{"compound": "PH3* dissociation to PH2* + H* on the CoSi(100) surface exposing both Co and Si", "method": "RPBE//rev-vdW-DF2", "remark": "not checked against measurements", "reaction energy at infinite separation of the adsorbed species [eV]": 0.27}
{"compound": "monoclinic Ga2O3", "system": "Cu in an interstitial position (Cu_i), ground-state configuration along the migration path", "method": "HSE06", "remark": "not checked against measurements", "lowest of the three principal elastic dipole components, charge +1, Fermi level pinned to the VBM (positive = lattice dilation) [eV]": 9.1, "intermediate principal value of the elastic dipole tensor (positive = expansive) for charge state +1, Fermi level at the VBM [eV]": 10.7, "largest principal value of the elastic dipole tensor in charge state +1 with the Fermi level at the VBM (positive for lattice expansion) [eV]": 16.5}
{"compound": "dissociative electron attachment to gas-phase MoF(NH2) yielding Mo(NH2)⁻ + F", "method": "PBE0-D3(BJ)//ωB97X-D3(BJ)", "remark": "not checked against measurements", "0 K thermochemical limit for the reaction [eV]": 5.06}
{"compound": "amorphous InGaZnO4 generated with a cooling rate of 270 K/ps", "system": "O atom (neighbours Zn at 1.92 Å (which has 4 O), Zn at 2.03 Å (4 O), In at 2.09 Å (6 O), In at 2.28 Å (6 O); 1.77 Å from the defect) at an O vacancy (charge +2; the missing O was bonded to 1 In, 1 Ga and 2 Zn; nearest metals Zn at 1.6 Å, In at 2.3 Å, Zn at 2.3 Å, Ga at 2.7 Å and In at 3.4 Å)", "method": "LAK ΔSCF on r²SCAN geometries", "remark": "not checked against measurements; a learned potential made the glass; without the cell's charged background, about 0.2 eV higher per unit of positive charge", "O 1s core-level shift (CLS) from the mean O binding energy in the pristine film [eV]": 0.33}
{"compound": "Pd adatom defect in free-standing monolayer InSe", "method": "rev-vdW-DF2", "remark": "such values missed their lab check", "E(0/+1) - E_VBM [eV]": -0.21, "E_CBM - E(0/+1) [eV]": 1.67, "(+1/0) transition level referenced to vacuum [eV]": -6.37}
{"compound": "single gas-phase pair of neutral Se and Hg atoms", "system": "lowest-energy state found, zero impact parameter, as a function of c.m. collision energy", "method": "scalar-relativistic PBE0", "remark": "not checked against measurements", "minimum interatomic separation R_min in a collision at 1000 eV [Å]": 0.697, "minimum interatomic separation R_min in a collision at 3000 eV [Å]": 0.511}
{"compound": "zinc-blende GaSb", "space_group": "F-43m", "system": "In on Ga's site, neutral, 1e20 defects/cm³", "method": "r²SCAN + T-matrix and Boltzmann transport", "remark": "this method missed its lab check", "κ_lat at room temperature with the defects modeled as pure mass disorder [W/m-K]": 31.6, "lattice thermal conductivity at room temperature with defect scattering from force-constant changes only [W/m-K]": 31.9}
{"compound": "Mo(CO)(ads) on Mo3Si(110) with Si termination", "method": "r²SCAN+rVV10//rev-vdW-DF2", "remark": "the same calculation in rev-vdW-DF2 missed its lab check", "formation energy taking Mo(s), CH4(g), H2O(g) and H2(g) as the reference states [eV]": 2.48}
{"compound": "clean Mo(110) surface", "system": "full inhibitor layer of butanal (bound by butanal → C4H7O* + ½ H2), 1.54 nm² supercell, coverage of 5.9 molecules/nm²", "method": "optB88-vdW//r²SCAN+rVV10", "remark": "r2SCAN+rVV10 missed its lab check on layers' densities and losses", "mean ΔE_r per molecule [eV]": -1.51, "reaction energy for returning the most weakly bound molecule to the layer [eV]": -0.64}
{"compound": "CH2CHCH2 overlayer on Ir(211)", "system": "periodic surface cell of 1.09 square nanometres", "method": "rev-vdW-DF2", "φ (coverage 0.9 nm⁻²) [eV]": 4.86, "q_Bader per adsorbate (average, 0.9 nm⁻²) [e]": -0.07, "φ (coverage 1.8 nm⁻²) [eV]": 4.35, "q_Bader per adsorbate (average, 1.8 nm⁻²) [e]": -0.11, "φ (coverage 2.7 nm⁻²) [eV]": 4.35, "q_Bader per adsorbate (average, 2.7 nm⁻²) [e]": -0.16}
{"compound": "amorphous gallium zinc oxide (2:1 Ga:Zn) with one O replaced by Cl", "system": "O site, originally CN = 3 with r(O–Ga) = 1.84, 1.86, 1.87 Å, E_C − E_F = 0, w.r.t. ½Cl2 and ½O2", "method": "HSE06 (relaxed in HSE06)", "remark": "a learned potential made the glass; not checked against measurements; one site in one model; the ion has left its site, so it's more like an interstitial near a neutral vacancy", "formation energy of the defect in the -1 charge state [eV]": 2.53}
{"compound": "HfRhGe", "space_group": "Pnma", "system": "r2SCAN-optimized geometry with lattice parameters b < a < c", "method": "LAK", "resistivity–mean free path product for transport along a, constant-λ approximation [×10⁻¹⁶ Ω m²]": 21.8, "(ρ₀λ)_b, constant mean free path [×10⁻¹⁶ Ω m²]": 15.7, "ρλ along the c axis at constant λ [×10⁻¹⁶ Ω m²]": 14.2, "resistivity scaling figure of merit ρλ (constant-λ approximation, from orientation-averaged σ) [×10⁻¹⁶ Ω m²]": 16.6}
{"compound": "bare β-Si3N4(0001)", "system": "O atom (bonded to H and C; donating an H bond to O) of intact adsorbed acetylacetone (enol), coverage 0.67 per nm²", "method": "HSE06 ΔSCF on r²SCAN+rVV10 geometries", "remark": "not checked against measurements; the surface is metastable, as it has a lower form; at best metastable, as a reacted form is lower; less sure, as electrons probably drifted into a level that the hole pulls down", "core-level O 1s binding-energy shift (relative to O bonded to H and C in gaseous Hacac) [eV]": 1.19}
{"compound": "water-induced Si–Ge bond scission in aqueous Si(SiH3)2(OH)-GeH3 (a molecular model of SiGe)", "system": "microsolvated by 3 additional waters, in pure water, direct adduct-free channel", "method": "ωB97M-V/C-PCM//B3LYP-D4", "remark": "this method missed its lab check; ωB97M-V's barriers for Ge and SiGe are far above those from measured etch rates", "Gibbs free energy barrier at 25 °C (largest rise from the reactants or any preceding minimum) [kJ mol⁻¹]": 81.2, "log10 of the pseudo-first-order Eyring rate constant per bond in s⁻¹ at 25 °C in pure water": -1.4}
{"compound": "dissociative (e,2e) reaction of gas-phase MoH2Cl3 leading to atomic Cl and rearranged MoH2Cl2⁺", "method": "ωB97M-V//ωB97X-D3(BJ)", "remark": "not checked against measurements; a ground state's spin is unsure", "0 K thermochemical limit for the reaction [eV]": 11.94}
{"compound": "amorphous SiO2 with 4.1 OH/nm²", "system": "band of the C-H stretch of CH3 bonded to N (the lower in wavenumber of 2 such; 2 modes per cell) at the reacting site after the step O-H* + SiMe2(NMe2)2 → O-SiMe(NMe2)2* + CH4, slab model with a cell area of 1.5 nm²", "method": "rev-vdW-DF2", "remark": "such values missed their lab check in r2SCAN+rVV10; one small patch, and a learned potential made the glass; the product may have lower forms", "harmonic freq. (intensity-weighted avg.) [cm^-1]": 2872}
{"compound": "Re2Al", "space_group": "I4/mmm", "system": "Al vacancy", "method": "r²SCAN", "remark": "this method missed its lab check on diffusion in compounds", "effective energy of formation of the defect at 300 °C, stoichiometric crystal [eV]": 2.86}
{"compound": "the gas-phase dissociative ionization e⁻ + MoCl4(NCMe) → MoCl4⁺ + MeCN + 2 e⁻", "system": "NCMe: acetonitrile", "method": "B2GP-PLYP-D3(BJ)//ωB97X-D3(BJ)", "remark": "not checked against measurements", "0 K thermochemical limit for the reaction [eV]": 9.48}
{"compound": "single gas-phase pair of neutral Sc and Rb atoms", "system": "ΔE = E_pair − ΣE_atom, lowest electronic state identified", "method": "scalar-relativistic r²SCAN", "remark": "not checked against measurements", "interatomic potential energy U(r) at r = 1.2 Å [eV]": 64.00, "interatomic potential energy U(r) at r = 1.3 Å [eV]": 44.57, "interatomic potential energy U(r) at r = 1.4 Å [eV]": 31.19, "interatomic potential energy U(r) at r = 1.5 Å [eV]": 21.94, "interatomic potential energy U(r) at r = 1.6 Å [eV]": 15.47, "interatomic potential energy U(r) at r = 1.8 Å [eV]": 7.631}
{"compound": "gaseous CHClI", "system": "name: chloroiodomethyl radical", "method": "ωB97M-V//ωB97X-D3(BJ)", "C-centred 2p character of the orbital holding the additional electron in the structurally relaxed anion [%]": 49, "I-centred 5p character of the orbital holding the additional electron in the structurally relaxed anion [%]": 18, "C-centred 2s character of the orbital holding the additional electron in the structurally relaxed anion [%]": 17, "Cl-centred 3p character of the orbital holding the additional electron in the structurally relaxed anion [%]": 13, "r.m.s. radius of the attached electron's orbital in the geometry-optimised anion [Å]": 1.8}
{"compound": "diamond(111) with 1 ML of H (one on each surface C atom)", "system": "band of the bend of CH bonded to three C (mixed with the motion of the slab's own bonds; 10 modes per cell) at the reacting site before the step C-H* + MoO2Cl2 → C-MoO2Cl* + HCl, slab model with a cell area of 0.9 nm²", "method": "PBEsol", "remark": "not checked against measurements; rough, from few k-points", "IR intensity per cell summed over both in-plane directions [km/mol]": 3.0}
{"compound": "Ru(cyclo-CCH2CH2CHCHCH2CH2CH)(CH2CHCH2)2* → Ru(CH2CHCH2)2* + cyclo-CCH2CH2CHCHCH2CH2CH* on Ru(0001)", "method": "r²SCAN+rVV10//rev-vdW-DF2", "remark": "the same calculation in rev-vdW-DF2 missed its lab check; the barrier may be far too high, as the path may not begin at the reactant's lowest pose", "reaction barrier measured from the adsorbed reactant [eV]": 0.80}
{"compound": "GaP", "space_group": "F-43m", "system": "coherent twin boundary on (111), rotation-type twin, normal tensile strain ε_⊥ = 3%, enthalpy at the fixed stress of that strain", "method": "HSE06 on r²SCAN geometries", "electron potential-energy step across the fault, towards the cation face [eV]": 0.001}
{"compound": "gaseous MoO(acac)⁺", "system": "cation of: (acetylacetonato)oxomolybdenum", "method": "ωB97M-V//ωB97X-D3(BJ)", "ground-state 2S + 1 value": 3}
{"compound": "gaseous Zn(NEt2)", "system": "name: (diethylamido)zinc", "method": "ωB97M-V//ωB97X-D3(BJ)", "remark": "not checked against measurements", "IE_v [eV]": 7.33, "electron affinity at the fixed neutral geometry [eV]": 1.05, "adiabatic EA [eV]": 1.34, "vertical detachment energy of the anion [eV]": 1.67}
{"compound": "4H-SiC", "space_group": "P6_3mc", "system": "Al-C pair (Al_Si–C_i), 4H polytype, charge 0, Cs symmetry, local vibrational mode: the highest of 2, mainly a stretch of C-C", "method": "r²SCAN", "KE(defect C)/KE(mode)": 0.50, "fractional contribution to the mode kinetic energy from one C neighbor 1.29 Å from the defect's C": 0.50, "polar angle θ of the displacement relative to c (defect C) [degrees]": 86}
{"compound": "F interstitial in an amorphous In-Ga mixed oxide (In:Ga = 3:1 by moles of metal)", "system": "site of a threefold-coordinated fluoride anion at charge -1, F bound to Ga at 2.02 Å and In at 2.39 and 2.44 Å, E_F at the bottom of the conduction band, with respect to ½F2", "method": "HISS", "remark": "a learned potential made the glass; not checked against measurements; one site in one model", "formation energy of the defect in the -1 charge state [eV]": -3.09}
{"compound": "the aqueous cleavage of the W-O bond of WO2(OH)-OWO2OH (a cluster model of WO3) by OH⁻", "system": "no further explicit waters, etchant at 1 mol/L, hydrolysis", "method": "LC-ωPBE-D3(BJ)/SMD//B3LYP-D4", "remark": "this method missed its lab check; includes the metal's uptake of water; the metal may hold too few waters; with so few waters the separated reactants lie too high, so the etchant seems too reactive; forms with a further bridge, which can be much lower, were left out", "ΔG of the reactant complex vs. separated reactants (25 °C) [kJ mol⁻¹]": -138.5, "ΔG‡ (W–O cleavage, 25 °C, vs. separated reactants) [kJ mol⁻¹]": -119.9, "free energy of the product complex with respect to the isolated reactants at 25 °C [kJ mol⁻¹]": -122.5}
{"compound": "AlMe3 adsorbed on fluorinated bixbyite In2O3(111), with 3.4 bridging F per nm²", "system": "not dissociated, surface concentration 0.56E14 cm-2", "method": "RPBE-D3//r²SCAN+rVV10", "remark": "not checked against measurements; counts from the monomer, though the vapour can be largely dimers; at best metastable, as a reacted form is lower in r2SCAN+rVV10", "binding energy to the surface (negative if bound) [eV]": -1.41}
{"compound": "one Sr atom on free-standing pristine monolayer 1H-WS2", "system": "at the transition state for passing through", "method": "r²SCAN+rVV10", "distortion energy of the sheet [eV]": 11.64}
{"compound": "Sc substituting for Al at the Σ3 (112)[1-10] symmetric tilt grain boundary in L12 Al3Sc", "system": "solute coverage of 0.61 nm⁻²", "method": "PBEsol + Landauer transport", "remark": "the same calculation in r2SCAN missed its lab check on pure metals' clean boundaries; may not be converged", "solute contribution to the specific grain boundary resistance [fΩ m²]": 0.010, "specific resistance [fΩ m²]": 1.75, "electron reflection coefficient R (mean) [%]": 49.6, "conductance per area from the Landauer formula [×10¹⁵ S/m²]": 0.2843}
{"compound": "diamond-cubic Ge", "space_group": "Fd-3m", "system": "interstitial O next to interstitial O, at the measured lattice, charge 0, atom: O with 2 Ge at 1.79 to 1.82 Å, part of the defect", "method": "r²SCAN", "ground-state partial charge on oxygen from Bader analysis [e]": -1.21}